When CaLaIr$_{4}$ [F$\bar{4}$3m, no. 216] (non-spin-polarized) is calculated with r2SCAN, the theoretical band gap is 0.00 eV. We ran r2SCAN on Fe$_{2}$OCl$_{4}$ [C2/m, no. 12] and found that its E$_{form}$ is -1.21 eV atom⁻¹. We ran r2SCAN on uranium dibismuthide [P4/nmm, no. 129] and found that its density is 11.72 g/cm^3, its decomposition energy (negative if stable) is -13 meV atom⁻¹, its atomisation energy per atom is 3.64 eV atom⁻¹ and its density of states at the Fermi energy is 0.63 per eV per atom. Experimentally, it has a density of 12.38 g/cm³ (tetragonal). When La$_{3}$Pu$_{2}$Sb$_{3}$ [P6$_{3}$/mcm, no. 193] is calculated with PBE, the E$_{form}$ is -0.87 eV atom⁻¹.